{"compound": "H at an interstitial site in low-density amorphous InGaZnO₄, ρ = 4.75 g cm⁻³", "system": "mean over samples, Fermi level at the conduction band minimum, against ½H2", "method": "HISS", "remark": "a learned potential made the glass; the activation energy is too high, to judge by measurements", "E_form,min + E_mig (long-range), charge +1 [eV]": 0.97}